Computed values

Task: estimate the r2SCAN result for the (100) surface plane of InBaP (P4/nmm) (11.3 Å film).
Answer: mean NN distance 2.706 angstrom, slab thickness d between the centres of the outermost atoms 9.011 angstrom and separation of the closest pair of atoms 2.412 angstrom

Task: estimate the RS-DDH result for a V(Cs)[0] center (6-fold site) in AgCs3F4 (Immm) (32-atom cell).
Answer: calculated widest band gap in the vicinity of the Fermi level 4.224 eV, calculated occupied-unoccupied gap 0.574 eV, total spin moment per cell 1 Bohr magnetons and maximum atom-resolved spin moment 0.236 Bohr magnetons

Q: What does r²SCAN+rVV10 give for a Se(S) center (next to 1 Ga and 3 Rh) in GaRh5S8 (F222) (1 in 16)?
A: The D(E) averaged from about 0.4 eV below to about 0.4 eV above EF is 0.327 states/eV per atom.

Task: estimate the r2SCAN result for a V(Zn)[0] center (site 2 of 5) in Zn5CdSSe5 (Cm) (36-atom cell) (remark: doubtful: the moment doesn't fit the electron count, so bands are partly filled on this k-mesh).
Answer: total spin moment per cell 0.987 Bohr magnetons and maximum atom-resolved spin moment 0.165 Bohr magnetons

Q: What does HSE06 give for the (11-20) surface plane of Al2C (P-3m1) (7.7 Å film) (remark: doubtful: it includes the strain energy of another functional's geometry)?
A: The surface energy is 2.07 J/m2.

Task: estimate the HSE06 result for Al6PAs5 (C222).
Answer: calculated widest band gap in the vicinity of the Fermi level 2.030 eV and calculated occupied-unoccupied gap 2.030 eV

Q: What does PBEsol give for CoPTe (Pca2_1)?
A: The bulk modulus is 139 GPa.

Q: What does AM05 give for the (110) surface plane of MoW2Ta (Fm-3m) (6.7 Å film)?
A: The workfunction is 4.45 eV.

Task: estimate the r2SCAN result for a Sc(Hf) center (15-fold site) in Hf5Si3 (P6_3/mcm) (3.33% Sc).
Answer: unit cell dimension a 7.863 angstrom, unit-cell edge length c 5.491 angstrom, ⟨d⟩ from the doped site to its 15 NNs 3.190 angstrom and change in average atomic volume 0.238 %

Q: What does PET-OMAD-S (machine-learned potential) give for Al4PtRu (R-3m)?
A: The elastic modulus C44 is 49.33 GPa, the Hill-averaged Poisson ratio is 0.330, the longitudinal wave velocity of the polycrystalline aggregate is 5.292 km/s, the speed of sound (shear waves, polycrystal) is 2.665 km/s and the Debye temperature from elastic wave velocities is 347.4 K.

Task: estimate the PBEsol result for a V(P)[0] center in Al4GaP2Sb3 (Imm2) (30-atom cell, from the pure elements).
Answer: energy of formation 3.17 eV

Q: What does r²SCAN+D4 give for an As(i)[0] center in Cu6CaAs2 (P4/mmm) (36-atom cell, from the pure elements) (remark: doubtful: it includes the strain energy of another functional's geometry)?
A: The energy of formation is 1.04 eV.

Q: What does HSE06 give for the (11-20) surface plane of Al2VTi3N2 (P3m1) (7.3 Å film)?
A: The workfunction is 3.31 eV.

Task: estimate the PET-OMAD-S (machine-learned potential) result for AgAu2SrGe (Imm2) (remark: without LO-TO splitting).
Answer: highest-frequency Γ mode without LO–TO splitting 205 cm⁻¹

Task: estimate the HSE12s result for the (10-10) surface plane of Al6Sc2Y (P6/mmm) (13.4 Å film).
Answer: D(E) averaged from about 0.2 eV below to about 0.2 eV above EF 0.447 states/eV per atom

Q: What does PBEsol give for Ag substituting for Mg in Mg2Al3B10 (P6/mmm) (25% Ag)?
A: The D(E) averaged from about 0.4 eV below to about 0.4 eV above EF is 0.119 states/eV per atom.